DFT results

We ran r²SCAN on pyrochlore Tl₂Ru₂O₇ and found that its per-atom electron population of the occupied Tl(6s) states is 1.0, its occupied Tl 6s band center relative to the valence band maximum is -5.89 eV, its per-atom electron population of the occupied Tl(6p) states is 0.7, its occupied Tl 6p band center relative to the valence band maximum is -4.68 eV, its per-atom electron population of the occupied Ru(4d) states is 5.8 and its occupied Ru 4d band center relative to the valence band maximum is -3.88 eV.
When MgMnHfSe₄ in Imma, #74 is calculated with r²SCAN, the average QTAIM atomic volume of Mg is 7.0 Å^3, the average QTAIM atomic volume of Mn is 12.6 Å^3, the average QTAIM atomic volume of Hf is 13.4 Å^3 and the average QTAIM atomic volume of Se is 34.8 Å^3.
We ran r²SCAN on YCuS₂ in P-42₁m, #113 and found that its electron DOS effective mass is 0.46 m₀, its effective DOS Nc (T = 300 K) is 7.9e+18 per cm³, its energy distance from the lowest conduction band to the next is 0.11 eV, its hole effective mass mh* is 1.3 m₀, its hole density-of-states effective mass is 1.6 m₀ and its effective density of states in the valence band at room temperature is 5.1e+19 per cm³.
We ran r2SCAN+rVV10 on Ba₅SnS₆ in C2/m, #12 and found that its me* is 0.47 m₀.